Calculations on an O atom (bonded to 2 In and 1 Zn; to 2 In and 2 Zn without the defect; 3.75 Å from the defect) at an O vacancy (charge +2; the missing O was bonded to 2 In and 2 Zn; nearest metals Zn at 2.3 Å, In at 2.5 Å, Zn at 3.1 Å, Ga at 3.3 Å and In at 3.3 Å) in low-density amorphous InGaZnO₄ (5.24 g/cm³) with DFT-r2SCAN (remark: not checked against measurements; a learned potential made the glass; without the cell's charged background, about 0.2 eV higher per unit of positive charge; with the core hole its sign may differ) yield an initial-state O 1s core-level binding energy shift relative to the O average in the defect-free film of 0.24 eV and a change in the atom's initial-state O 1s binding energy on introducing the defect of -0.25 eV.